Computed values

Task: estimate the HSE result for the (11-20) surface plane of magnesium copper arsenide (MgCuAs) (space group P3m1, #156) (slab thickness = 6.2 Å).
Answer: calculated band-gap energy 0.75 eV

Task: estimate the GGA-PBEsol result for the (100) surface plane of lanthanum antimonide (La2Sb) (space group Pnma, #62) (slab thickness = 10.3 Å).
Answer: E_vac − EF 2.55 eV

Q: What does r²SCAN give for a neutral hafnium-on-platinum antisite defect in HfPtPd2 intermetallic (space group P4/mmm, #123) (32-atom host supercell) (remark: doubtful: the average over energy may be far from the value at the Fermi level itself, and can even change the other way)?
A: The near-Fermi-level density of states (DOS, window half-width ≈ 0.4 eV) is 0.330 states/eV per atom.

Task: estimate the GGA-PBEsol result for Sr2PtPd3Ga4 intermetallic (space group P-4m2, #115).
Answer: near-Fermi-level density of states (DOS, window half-width ≈ 0.4 eV) 0.515 states/eV per atom

Q: What does PBEsol+SOC give for Sc3Pt2 intermetallic (space group P-3m1, #164)?
A: The near-Fermi-level density of states (DOS, window half-width ≈ 0.2 eV) is 0.565 states/eV per atom.

Q: What does r²SCAN give for a neutral gallium-on-indium antisite defect in indium gallium arsenide (InGa2As3) (space group Pmm2, #25) (24-atom host supercell)?
A: The average outward breathing displacement of the defect's nearest neighbours is -0.131 angstrom and the maximum atomic displacement in the host lattice is 0.136 angstrom.

Task: estimate the r2SCAN+SOC result for antimony-site ruthenium in enargite-type Cu3SbS4 (on 1 of 4 sublattice sites).
Answer: near-Fermi-level density of states (DOS, window half-width ≈ 0.4 eV) 0.287 states/eV per atom

Q: What does LDA give for the (100) surface of TaWO4 (space group Pmn21) (6.9 Å film) (remark: doubtful: it includes the strain energy of another functional's geometry)?
A: The surface energy per unit area is 1.87 J/m^2.

Task: estimate the HSE result for Na3Ba3As2Bi (space group P-62m, #189).
Answer: calculated band-gap energy 1.26 eV

Task: estimate the OFR2 result for ScHfAu4 (space group P4/mmm).
Answer: calculated band-gap energy 0.00 eV

Q: What does HSE give for the (110) surface plane of calcium titanium tin oxide (Ca2Ti2SnO8) (space group C2/m, #12) (slab thickness = 10.5 Å)?
A: The valence band maximum below the vacuum level is 7.20 eV.

Task: estimate the GGA-PBEsol result for the (100) surface plane of Pd6CuZn2 intermetallic (space group Fmmm, #69) (slab thickness = 8.0 Å).
Answer: surface energy per unit area 1.80 J/m^2